{"formula": "Ca₂AuPd", "sg": "#225", "xc": "DFT-PBEsol", "DOS near E_F (about ±0.2 eV) [states/eV per atom]": 0.467}
{"formula": "In₃GaSe₂S₂", "sg": "#160", "xc": "rVV10", "remark": "without LO-TO splitting", "highest-frequency Γ mode without LO–TO splitting [cm⁻¹]": 270}
{"formula": "RbTaOI₂Br₂", "sg": "#5", "xc": "r2SCAN+D3(BJ)", "cell volume per atom [A^3/atom]": 31.0}
{"formula": "CaTlInBr₄", "sg": "#8", "xc": "PET-OMAD-S (machine-learned potential)", "cell volume per atom [A^3/atom]": 33.1}
{"formula": "AlB", "sg": "#166", "xc": "DFT-r2SCAN", "cell volume per atom [A^3/atom]": 10.5}
{"formula": "CuHg₂AlS₄", "sg": "#82", "xc": "DFT-HSE06", "wavenumber of the lowest-lying optical phonon at the Brillouin zone centre (negative if imaginary) [cm⁻¹]": 39.96}
{"formula": "WMo₂", "sg": "#2", "case": "under biaxial strain of +1.5% in the (010) plane", "xc": "EAM (force field)", "total energy per atom referenced to zero strain [meV per atom]": 10.52, "mean in-plane normal stress in the tension-positive convention [GPa]": 6.987}
{"formula": "Cu₂VS₄", "sg": "#111", "xc": "HSEsol", "calculated bandgap [eV]": 0.00}
{"formula": "Nb₂TaIr", "sg": "#131", "xc": "DFT-PBEsol", "DOS near E_F (about ±0.2 eV) [states/eV per atom]": 0.615, "G_VRH [GPa]": 116.0, "isotropic Young's modulus in the Voigt–Reuss–Hill (VRH) scheme [GPa]": 300.9, "elastic constant C11 [GPa]": 470.3, "elastic constant C12 [GPa]": 137.8, "elastic constant C13 [GPa]": 131.3}
{"formula": "ZnCdSn₂P₃As", "sg": "#1", "case": "under biaxial strain of +1% in the (001) plane", "xc": "DFT-r2SCAN", "cell volume per atom [A^3/atom]": 24.9}
{"formula": "Ta3Nb5Au2", "sg": "Amm2", "xc": "DFT-PBEsol", "DOS near E_F (about ±0.4 eV) [states/eV per atom]": 0.936, "highest Γ-point phonon frequency of the simulation cell [cm⁻¹]": 222.2, "excess enthalpy over a mechanical mixture of Fmmm Ta₄Au and Fmmm Nb₄Au [meV per atom]": -3.841}
{"formula": "PbHgSeTe", "sg": "#187", "case": "keeping the SnHgSeTe lattice", "xc": "r2SCAN+rVV10", "DOS near E_F (about ±0.2 eV) [states/eV per atom]": 0.177}
{"formula": "InAl₇N₅P₃", "sg": "#6", "xc": "DFT-PBEsol", "enthalpy of formation [eV per atom]": -0.70}
{"formula": "Au3Cu", "sg": "Pm-3m", "case": "+1.2% shear strain between [110] and [001]", "xc": "MS2", "total energy per atom referenced to zero strain [meV per atom]": 0.046, "shear component of the stress tensor [GPa]": 0.331}
{"formula": "HfZr₂TiN₄", "sg": "#47", "xc": "GAM", "cell volume per atom [A^3/atom]": 11.6}
{"formula": "Cd2Zn3Se3Te2", "sg": "R3m", "case": "+0.5% biaxial strain in the (11-20) plane", "xc": "DFT-HSE06", "calculated smallest valence-to-conduction band gap at the same k-point [eV]": 0.869, "total energy per atom referenced to zero strain [meV per atom]": 0.410, "mean in-plane normal stress in the tension-positive convention [GPa]": 0.465}
{"formula": "Sc₃AlN₄", "sg": "#166", "xc": "SCAN+rVV10", "calculated smallest valence-to-conduction band gap at the same k-point [eV]": 1.896}
{"formula": "InGeAsS", "sg": "#156", "xc": "PBEsol on HSE06 bands+SOC", "300 K electron mobility averaged over x, y and z [cm² V⁻¹ s⁻¹]": 1680, "electron mobility perpendicular to the c axis at 300 K [cm² V⁻¹ s⁻¹]": 1758, "μ_e along c at 300 K [cm² V⁻¹ s⁻¹]": 1525, "μ_h (300 K, directional average) [cm² V⁻¹ s⁻¹]": 172.2, "μ_h in the basal plane at 300 K [cm² V⁻¹ s⁻¹]": 68.28, "300 K hole mobility along the crystallographic c axis [cm² V⁻¹ s⁻¹]": 380.0}
{"formula": "MgGeN2", "sg": "R3m", "case": "+0.5% uniaxial strain along [0001]", "xc": "DFT-r2SCAN", "total energy per atom referenced to zero strain [meV per atom]": 0.233, "stress along the uniaxial loading direction (positive for tension) [GPa]": 1.476}
{"formula": "YLuZnIn", "sg": "#139", "xc": "rVV10", "remark": "doubtful: it includes the strain energy of another functional's geometry", "excess enthalpy over a mechanical mixture of P4/mmm Y₂ZnIn and P4/mmm Lu₂ZnIn [meV per atom]": 0.408}
{"formula": "Ba₂Ag₂IBr₅", "sg": "#8", "xc": "DFT-PBEsol", "directionally averaged hole effective mass (harmonic mean) [m₀]": 0.863, "G_VRH [GPa]": 8.27, "isotropic Young's modulus in the Voigt–Reuss–Hill (VRH) scheme [GPa]": 22.19, "highest Γ-point phonon frequency of the simulation cell [cm⁻¹]": 157.9, "excess enthalpy over a mechanical mixture of C2/m BaAgI₃ and C2/m BaAgBr₃ [meV per atom]": 5.610, "Hill-averaged Poisson ratio": 0.342}
{"formula": "CaCu₂P", "sg": "#119", "xc": "HISS", "wavenumber of the lowest-lying optical phonon at the Brillouin zone centre (negative if imaginary) [cm⁻¹]": 98.15}
{"formula": "CaLuZn", "sg": "#107", "xc": "DFT-HSE06", "enthalpy of formation [eV per atom]": -0.14}
{"formula": "InO (indium monoxide)", "sg": "#139", "case": "at 8 gigapascals", "xc": "DFT-HSE06", "calculated smallest valence-to-conduction band gap at the same k-point [eV]": 2.208}